Task: estimate the HSE result for BaLuAgSe3 in Cmcm.
Answer: theoretical band gap Eg 2.09 eV

Q: What does r²SCAN+rVV10 give for CsRbTl2Te4 in I422?
A: The theoretical density is 6.22 g/cc, the formation energy ΔEcp relative to the most competing phases is 11 meV/atom and the crystal binding energy relative to isolated atoms is 2.72 eV per atom.

Task: estimate the r²SCAN+rVV10 result for the (010) surface of Ba12Ga3AlTe2O24 in Cmmm.
Answer: E_vac − E_CBM (semilocal DFT) 0.43 eV and ionization potential (semilocal DFT) 3.12 eV

Q: What does GGA-PBEsol give for Sc4Ge7Cl in Cmcm?
A: The total magnetic moment per atom is 0.00 Bohr magnetons per atom.

Task: estimate the r²SCAN result for Ta4Pt3Se6S8 in P-3 (remark: the magnetic order is undecided).
Answer: total magnetic moment per atom 0.12 Bohr magnetons per atom

Task: estimate the r²SCAN result for a Li4Sc3Zr7Ir8Cu3Sn6Sb4(001) slab in Cm (remark: may be polar).
Answer: surface energy γ 1.59 J/m2

Q: What does the study of a defect (r²SCAN, against HSE06's band edges) give for interstitial H in AgHg2BSe4 in I-4?
A: The defect formation enthalpy at mid-gap EF under the growth conditions most favourable to the defect is 0.92 eV.

Q: What does r²SCAN give for Ti2Mo3Al in P-3m1 (remark: the magnetic order is undecided)?
A: The maximum on-site magnetic moment is 0.17 Bohr magnetons, the magnetic polarization J is 0.10 T, the unsigned degree of spin polarisation at EF is 0.00 % and the energy change from FM to the most stable non-FM ordering is 1 meV per magnetic atom.

Q: What does the study of doping limits (r²SCAN, against HSE06's band edges) give for chalcopyrite BeSiSb2?
A: The n-type doping limit (E_CBM − EF) is 0.27 eV and the p-type doping limit relative to the valence band maximum is -0.19 eV.

Task: estimate the r²SCAN result for MgZn5Ti12O30 in P1.
Answer: bulk modulus B0 183 GPa

Task: estimate the r²SCAN+rVV10 result for Sr2ScGaSiO3 in P4/nmm.
Answer: theoretical density 4.55 g/cc, crystal binding energy relative to isolated atoms 5.54 eV per atom and DOS at the Fermi level 0.058 per eV per atom

Task: estimate the DFT-LDA result for a LaPt4Hg(210) slab in F-43m.
Answer: surface energy γ 1.84 J/m2

Q: What does r²SCAN give for the neutral O vacancy in Ba9V4Sb2O24 in P-3m1?
A: The change in net spin moment caused by a single vacancy is 0.00 Bohr magnetons.

Q: What does DFT-LDA give for Ni5AlP in P4/mmm?
A: The bulk modulus B0 is 227 GPa.

Q: What does r²SCAN give for SrSi8As3 in C2/m?
A: The theoretical density is 3.26 g/cc, the formation energy ΔEcp relative to the most competing phases is 109 meV/atom, the crystal binding energy relative to isolated atoms is 4.16 eV per atom and the DOS at the Fermi level is 0.27 per eV per atom.

Q: What does HSE give for HfTa2ON4 in Cmcm?
A: The ΔEf is -1.67 eV per atom.

Q: What does r²SCAN+rVV10 give for ordered Mg0.25Zn0.75O in Pmc2_1?
A: The ΔEf is -1.98 eV per atom.

Q: What does DD-r²SCANH with spin-orbit coupling give for Li4Ag5CuCd4In8Ga2S24 in P-4?
A: The theoretical band gap Eg is 1.08 eV.

Q: What does r²SCAN give for the (100) surface of MnO in I-4m2?
A: The surface energy γ is 1.12 J/m2.

Q: What does HSE give for Rb2BeZnP2 in Pmma?
A: The theoretical band gap Eg is 1.29 eV.

Q: What does r²SCAN give for LaNiZn in P-62m?
A: The volume per atom is 19.7 A^3/atom.

Q: What does HSE give for YCu3P2 in P-3m1?
A: The theoretical band gap Eg is 0.00 eV.

Task: estimate the r²SCAN+rVV10 result for SrSnSe2 in C2/m.
Answer: total magnetic moment per atom 0.00 Bohr magnetons per atom

Task: estimate the GGA-PBEsol result for Zn14AuHf13O42 in P1 (compare: mixture).
Answer: volume calculated with the PBEsol functional 11.47 A^3/atom, E_f (PBEsol) -2.481 eV per atom and maximum local magnetic moment (PBEsol) 0.32 Bohr magnetons